First-principles data

Formula & Symmetry & System & Method & Remark & Result \\
\hline
amorphous InZnO_x (In/Zn = 1/3) & - & O atom (bonded to 1 In and 3 Zn; 2.74 Å from the defect) at interstitial H (charge -1; as H on metal; nearest metals Zn at 1.6 Å, Zn at 1.9 Å, In at 2.7 Å, Zn at 2.9 Å and Zn at 2.9 Å) & LAK on r2SCAN geometries & such values missed their lab check; a learned potential made the glass; usually not the lowest form at this charge; includes a lasting rearrangement of the glass & ¹⁷O quadrupolar coupling constant C_Q -2.74 MHz \\
silanol-terminated SiO$_{2}$(101) in the α-cristobalite structure, α$_{OH}$ = 4.9 OH/nm² (single silanols only) & - & reaction O-SiHCl2* + NH3 → O-SiHCl(NH2)* + HCl (co-reactant's ligand exchange; following O-H* + SiHCl3 → O-SiHCl2* + HCl; the grafted Si is bonded to one O of the surface), A = 1.63 nm² per surface cell & RPBE//r2SCAN+rVV10 & r2SCAN+rVV10 missed its lab check on barriers & E$_{a}$ from the adsorbed state 0.35 eV; apparent barrier referenced to separated reactants 0.24 eV; reverse barrier (from the adsorbed state) 0.11 eV; overall kinetic barrier for reaction and desorption (largest cumulative climb between any state and a later one) 0.67 eV \\
P42/nmc-phase ZrO$_{2}$ whose cation sites are 6.25% La and whose O sites are 1.56% vacant, the vacancies compensating the dopant & - & in-plane lattice fixed to the polar phase's (001) plane at -2% biaxial strain, most stable orientation of this phase, one Zr$_{30}$La$_{2}$O$_{63}$ special quasirandom structure & r2SCAN+rVV10 & - & mass per unit volume 6.137 g/cm3; effective polar optical phonon frequency 170 1/cm \\
gaseous Si(NH3)⁻ & - & in loosely held pieces, anion of: amminesilicon & ωB97M-V//ωB97X-D3(BJ) & - & lowest-energy spin multiplicity 4 \\
reaction TaFCl$_{3}$(g) + e⁻ → TaCl$_{3}$⁺(g) + F⁻(g) + e⁻ & - & - & B2GP-PLYP-D3(BJ)//ωB97X-D3(BJ) & not checked against measurements & minimum energy thermochemically required for the reaction at 0 K 10.01 eV \\
Sr2Pd3P3 & Immm & r2SCAN structure, axes a < b < c & HSE06 + Boltzmann transport with a constant mean free path & not checked against measurements & three-axis average of the transverse orbital MR at a field-mean free path product of 100 T nm 4.0 %; three-axis average of the transverse orbital MR at a field-mean free path product of 1000 T nm 96 %; longitudinal Lorentz-force magnetoresistance Δρ/ρ$_{0}$ (three-axis mean, B × mean free path = 100 T nm) 1.9 %; longitudinal Lorentz-force magnetoresistance Δρ/ρ$_{0}$ (three-axis mean, B × mean free path = 1000 T nm) 38 % \\
Nb$_{7}$As$_{4}$ & No. 12 & r²SCAN geometry, b < c < a setting & HSE06 + Boltzmann transport with a constant mean free path & the same calculation in r2SCAN missed its lab check & apparent carrier density 1/(e·abs(⟨R$_{H}$⟩)) at 295 K 9.79 ×10²² cm⁻³; Hall mobility at 295 K normalized to a 1 nm mean free path 0.281 cm2/V·s \\
amorphous In-Ga-Zn oxide (In:Ga:Zn = 1:3:2) & - & O atom (bonded to 1 In, 1 Ga and 1 Zn; 3.00 Å from the defect) at an O vacancy (charge +2; the missing O was bonded to 1 In, 1 Ga and 1 Zn; nearest metals In at 2.4 Å, Zn at 2.4 Å, Ga at 3.2 Å, Ga at 3.3 Å and In at 3.4 Å) & LAK on r2SCAN geometries & such values missed their lab check; a learned potential made the glass; includes a lasting rearrangement of the glass & ¹⁷O quadrupolar coupling constant C_Q 5.80 MHz \\
gaseous Ti(NMe2)2(OH)2 & - & name: bis(dimethylamido)dihydroxotitanium & ωB97M-V//ωB97X-D3(BJ) & not checked against measurements & vertical ionization potential 7.96 eV; adiabatic ionization energy 7.02 eV; adiabatic electron affinity EA_ad 0.48 eV; vertical detachment energy (VDE) of the anion 1.08 eV \\
gas-phase reaction AlMe2(OiPr) → AlHMe2 + Me2CO & - & - & transition-state theory on ωB97M(2)//PBE0-D3(BJ) & not checked against measurements; the saddle lies below the separated products & log10 k∞ (s⁻¹) at 200 °C -2.6; log10 k∞ (s⁻¹) at 300 °C 0.2; log10 k∞ (s⁻¹) at 400 °C 2.2 \\
reaction Ru(cyclo[C(CH(CH2)(CH3))CHCHC(CH3)CHCH])(chd)* → Ru(chd)* + cyclo[C(CH(CH2)(CH3))CHCHC(CH3)CHCH]* on Ru(10-15) & - & chd: 1,3-cyclohexadiene & harmonic transition-state theory on r2SCAN+rVV10//rev-vdW-DF2 & the same calculation in rev-vdW-DF2 missed its lab check on barriers; the barrier may be too low, as DFT didn't follow the whole path & base-10 logarithm of the forward reaction rate constant in s⁻¹ at 200 °C 11.7; base-10 logarithm of the forward reaction rate constant in s⁻¹ at 300 °C 11.9; base-10 logarithm of the forward reaction rate constant in s⁻¹ at 400 °C 12.1; log10 of the backward rate constant in site⁻¹ s⁻¹ at 300 °C and unit coverages 1.5 \\
polar orthorhombic (Pca21) ZrO2 with Zn on 3.12% of the cation sites and compensating vacancies on 1.56% of the O sites & - & (001) film at -2% biaxial strain, one quasi-random Zr31ZnO63 cell, single domain, axis 1 the long one and 3 along the polarization as counted from fluorite & PBEsol & not checked against measurements; functionals disagree widely & d33,f (clamped film, out-of-plane) -2.20 pm/V \\